Calculations on CoTaTe2 (P2_1/c, No. 14) with r2SCAN+rVV10 yield a largest spin moment within a sphere of 1.05 μB and a best other order less best altermagnet of -2.5 meV per magnetic atom. With HSE06, we obtain for Sb2Te3 (antimony telluride) (P-3m1, No. 164) a theoretical band gap of 0.6 eV. In the lab, Sb2Te3 (rhombohedral, R-3m) shows a band gap of 0.3 eV.